Simulation summary

* [Pt(OH)$_2$(H$_2$O)$_2$] dissolved in water, singlet, square-planar structure: ωB97M-V/SMD//B3LYP-D4 with no outer waters lowest Pt–hydroxide bond order (Wiberg) 0.54, maximum platinum–hydroxide bond order (Wiberg) 0.55, Pt–O(water) Wiberg bond order 0.27
* aqueous species Pt(OH)$_5$(H$_2$O)⁻, oct., spin mult. 1: ωB97M-V/SMD//B3LYP-D4 with no outer waters lowest Pt–hydroxide bond order (Wiberg) 0.45, maximum platinum–hydroxide bond order (Wiberg) 0.60, Pt–O(water) Wiberg bond order 0.27